Calculations on cubic CoSi2(110)/half-Heusler YNiSb(110) with r2SCAN+rVV10 (remark: this method failed a lab check: work of separation) yield an ideal work of separation of 2.45 J/m2.
Calculations on pyrite CoS2(100)/cubic Ge(100) with r2SCAN+rVV10 yield a minimum atom–atom distance between film and substrate of 2.40 angstrom and an interface dipole of 0.09 eV.
With r2SCAN+rVV10, we obtain for rock-salt ThGe(100)/cubic MgS(100) (remark: this method failed a lab check: work of separation) an ideal work of separation of 0.61 J/m2.
With r2SCAN+rVV10, we obtain for the BaWO4(001) (scheelite type)/Co(0001) interface an interface distance d_int of 1.55 angstrom.